Computed values

SiHCl<sub>3</sub> adsorbed on Si<sub>0.5</sub>Ge<sub>0.5</sub>(100) with OH on the Si and H on the Ge of each dimer, on alternate sides of the row, molecular adsorption, coverage 0.82 nm⁻²
functional: r²SCAN+rVV10
remark: one random arrangement of the alloy; at best metastable, as a reacted form is lower in r2SCAN+rVV10
surface preparation energy (distortion to the adsorption geometry): 0.02 eV
adsorbate preparation energy: 0.03 eV
interaction energy of the strained adsorbate and surface in the distortion/interaction analysis: -0.51 eV
nonlocal correlation contribution to the adsorption energy (dispersion): -0.26 eV
ΔZPE of adsorption: 0.02 eV
largest harmonic wavenumber of the adsorbed species: 2313 cm-1

CF<sub>2</sub> adsorbed on the hydroxylated (0001) surface of α-Al<sub>2</sub>O<sub>3</sub> carrying 5.1 terminal and 5.1 bridging OH per nm², molecular adsorption, coverage 0.73 nm⁻²
functional: r²SCAN+rVV10
remark: at best metastable, as a reacted form is lower in r2SCAN+rVV10; a bond of the surface opens
surface preparation energy (distortion to the adsorption geometry): 3.08 eV
adsorbate preparation energy: 0.43 eV
interaction energy of the strained adsorbate and surface in the distortion/interaction analysis: -4.71 eV
nonlocal correlation contribution to the adsorption energy (dispersion): -0.26 eV
ΔZPE of adsorption: 0.11 eV
largest harmonic wavenumber of the adsorbed species: 1192 cm-1